Ti2Se3S, nanosheet by PBE → unit-cell edge length a 3.456 Å, cell length b 5.978 Å, average distance from each atom to its closest neighbor 2.501 Å, distance between the outermost atomic planes 3.284 Å, minimum first-shell distance around Ti 2.423 Å, largest Ti–ligand distance in the first coordination shell 2.627 Å